Simulation summary

Formula & Symmetry & System & Functional & Remark & Surface energy [J/m2] \\
\hline
tetragonal iron rhodium germanide Fe$_6$RhGe(1 1 2) surface & P4/mmm & - & DFT-r2SCAN & - & 2.06 \\
tetragonal gallium aluminum phosphide GaAlP$_2$(1 1 2) surface & P-4m2 & - & DFT-r2SCAN & - & 0.98 \\
Y3AsSe2 & Immm & (001) surface & DFT-r2SCAN & - & 0.89 \\
AuCu3-type Ga$_3$Lu(2 2 1) surface & - & - & DFT-r2SCAN & - & 1.10 \\
NdScGe & I4/mmm & (001) surface & DFT-r2SCAN & - & 0.76 \\
trigonal Ge$_3$Te$_2$Se(10-13) surface & P-3m1 & - & r²SCAN+rVV10 & perhaps lowered by a distortion & 0.35 \\
tetragonal Ta-W compound Ta$_5$W$_4$(1 1 0) surface & I4/mmm & - & r²SCAN+rVV10 & - & 3.25 \\
orthorhombic Pd-Zn compound Pd$_2$Zn(0 1 3) surface & Pnma & - & DFT-r2SCAN & - & 1.47 \\
monoclinic hafnium titanium oxide Hf$_2$TiO$_6$(3 1 -1) surface & C2/c & - & DFT-r2SCAN & - & 1.16 \\
orthorhombic Ti$_4$CN(0 0 1) surface & Imma & - & DFT-r2SCAN & - & 1.95 \\
tetragonal potassium magnesium tin telluride K$_2$MgSnTe$_4$(1 1 0) surface & I-42m & - & r²SCAN+rVV10 & may be polar & 0.72 \\
monoclinic yttrium calcium oxyborate (Ca$_4$YO(BO$_3$)$_3$) & Cm & (2 0 -1) surface plane & r²SCAN+rVV10 & - & 0.93 \\
tetragonal Pt-Au compound PtAu(1 0 1) surface & P4/mmm & - & DFT-r2SCAN & - & 1.21 \\
monoclinic magnesium mercury selenide Mg$_2$HgSe$_3$(3 3 -1) surface & Cc & - & r²SCAN+rVV10 & - & 0.51 \\
TaWB & Cmcm & (170) surface & DFT-r2SCAN & - & 3.69 \\
HfTaFe4 & P-3m1 & (10-13) surface & r²SCAN+rVV10 & - & 3.07 \\